DFT results

At the rev-vdW-DF2 level, a Na dopant on a Nb site in C15 Cr2Nb [Fd-3m] (1-in-8 replacement) shows a density of states within about 0.4 eV of the Fermi level of 0.925 states/eV per atom.

According to r2SCAN+SOC, the intermetallic Mg2YAu (010) surface [Cmcm] (thickness t = 15.2 Å) has a density of states within about 0.2 eV of the Fermi level of 0.567 states/eV per atom.

According to DD-RSH-CAM, a neutral Li vacancy in LiSr3TaO6 [R-3c] (44-atom cell) has a calculated gap between filled and empty levels of 0.000 eV, a net spin moment of the cell of 1 μB and a largest spin moment on one atom of 0.186 μB.

At the HSE06 level, intermetallic NbMo4 [I4/m] (remark: doubtful: it includes the strain energy of another functional's geometry) shows a formation energy of -0.08 eV/atom.

According to r²SCAN, the (11-20) surface of SrNiAl2 [R3m] (10.5 Å film) has a work function of 3.42 eV.

At the MVS level, the scheelite-type RbO4I (001) surface (thickness t = 12.9 Å) shows an electron affinity of 4.28 eV.

At the HSE06 level, a neutral native C interstitial in hafnium molybdenum carbide Hf4MoC5 [R-3m] (relative to the pure elements, supercell of 30 atoms) (remark: doubtful: it includes the strain energy of another functional's geometry) shows a formation energy of 4.20 eV.

At the r²SCAN level, the neutral F interstitial in B4P3Sb [Amm2] (64 atoms per supercell) shows a largest shift of a host atom of 0.749 Å.

According to WC, a Pd dopant on a Pt site (site 1 of 2) in intermetallic Pt4Cu3 [R3] (1-in-16 replacement) has a density of states within about 0.4 eV of the Fermi level of 0.816 states/eV per atom.

According to PBEsol, a Ni dopant on a Rh site in intermetallic Nb2RhCo2 [P4/mbm] (1-in-6 replacement) has a density of states within about 0.4 eV of the Fermi level of 0.870 states/eV per atom.

According to PBEsol, the intermetallic Ti5WRu4 (110) surface [P4/mmm] (thickness t = 8.6 Å) has a surface energy of 2.86 J/m2.

According to HSE06, the HgGeS (11-20) surface [P3m1] (thickness t = 8.9 Å) has an ionization potential of 5.33 eV.